Computed values

SSeSn, two-dimensional (2D) nanosheet, 180°-twisted bilayer, Se-on-Sn stacking | PBE+D3(BJ) (remark: doubtful) | VBM depth below vacuum 6.34 eV